r²SCAN gives tetragonal BiAu2BaSb(100) surface (space group P4/nmm) (t_film = 9.9 Å) a surface energy of 0.51 J/m2.

rVV10 predicts that Te substituting for Se (site 1 of 2) in Pd3Se4 (space group R-3m) (1 in 16) has a substitution energy of -0.01 eV.

PET-OMat-S (machine-learned potential) gives trigonal PtSbSe(11-20) surface (space group P3m1) (t_film = 3.9 Å) a surface energy of 0.41 J/m2.

r2SCAN+SOC gives a neutral Pd vacancy (11-fold site) in Pd5AuIn3 (space group P63/mcm) (36-atom cell) a density of states within about 0.4 eV of the Fermi level of 0.342 states/eV per atom.

HSE gives a neutral Ir vacancy (next to 2 In and 10 Ir) in Ir7In (space group Fm-3m) (32-atom cell, Ir-rich) (remark: doubtful: it includes the strain energy of another functional's geometry) a defect formation energy of 1.89 eV.

rVV10 gives a neutral missing Pt atom (V_Pt) (site 1 of 2) in trigonal Pt2SnTiS8 (space group P3m1) (supercell of 36 atoms) (remark: doubtful: the moment doesn't fit the electron count, so bands are partly filled on this k-mesh) a computed gap between filled and empty levels of 0.000 eV.

HSE03 gives the (100) surface of Cd2OSe (space group Pnma) (15.0 Å film) an ionization energy of 5.18 eV.

SCAN predicts that orthorhombic Ba2SiS4 (space group Ama2) has a hole mass (harmonic mean over directions) of 1.305 m_e.

HSE gives orthorhombic CuGdO3(100) surface (space group Pnma) (t_film = 12.5 Å) an ionization energy of 6.68 eV.

PET-MAD-S 1.6 (machine-learned potential) gives the (110) surface of MgScRhPd (space group F-43m) (4.5 Å film) a surface energy of 1.45 J/m2.

GGA-PBEsol gives orthorhombic AlCuNiTi (space group Imm2) a volume of 12.8 Å³/atom.

GGA-PBEsol predicts that an Ag-for-Bi substitution (Ag_Bi) in rhombohedral double perovskite TaBiBa2O6 (site fraction 1/4) (remark: doubtful: the moment doesn't fit the electron count, so bands are partly filled on this k-mesh) has a net spin moment of the cell of 0.829 μB and a largest spin moment on one atom of 0.433 μB.

r2SCAN+D4 predicts that monoclinic Ga2Si2O7 (space group C2/m) has a hole mass (harmonic mean over directions) of 1.601 m_e.

GGA-PBEsol gives a (001) film of Al3Mn4 (roughly 10 Å in thickness, a {100} face of the cubic parent, outermost aluminum substituted with gallium) a net moment of 0.31 μB/atom.

DFT-LDA gives a neutral Ru-on-La antisite (Ru_La) in tetragonal Ru2LaSrSi2 (space group P4mm) (24-atom supercell, referenced to the pure elements) (remark: doubtful: it includes the strain energy of another functional's geometry) a defect formation energy of 4.40 eV.

r2SCAN+D3(BJ)-ATM predicts that triclinic GaAl11Cu6Ir6 (space group P1) (short dopant–dopant distance) has a density of states within about 0.4 eV of the Fermi level of 0.086 states/eV per atom.